Computed values

We ran r2SCAN+U on La7Mo7O30 [#148] (remark: the magnetic order is undecided) and found that its net magnetic moment is 0.07 μB per atom. We ran DFT (r2SCAN) on Fe7Ge [#166] and found that its net magnetic moment is 2.24 μB per atom. When Lu2Ru [#140] is calculated with DFT (r2SCAN), the net magnetic moment is 0.00 μB per atom. We ran DFT (r2SCAN) on GdAuTe2 [#113] (remark: the magnetic order is undecided) and found that its net magnetic moment is 0.00 μB per atom. We ran DFT (r2SCAN) on YTi2Ga4 [#139] and found that its net magnetic moment is 0.00 μB per atom. When MnTe [F-43m] is calculated with r2SCAN+rVV10, the net magnetic moment is 0.00 μB per atom. When Cs2Pd2RhSe4 [#69] is calculated with hybrid DFT (HSE06) (remark: the magnetic order is undecided), the net magnetic moment is 0.11 μB per atom. We ran r2SCAN+rVV10 on Ba2AlSbS5 [#62] and found that its net magnetic moment is 0.00 μB per atom. When Fe7Ga [#139] is calculated with DFT (r2SCAN), the net magnetic moment is 2.22 μB per atom. We ran DFT-PBEsol on CsCl-type TbZn (remark: 4f moments left out) and found that its net magnetic moment is 0.00 μB per atom. In the lab, it shows a saturation moment per atom of 4.18 μB (CsCl type). We ran DFT (r2SCAN) on KNOF2 [Pnma] and found that its net magnetic moment is 0.00 μB per atom. When Th3P4-type La3Se4 is calculated with DFT (r2SCAN), the net magnetic moment is 0.00 μB per atom.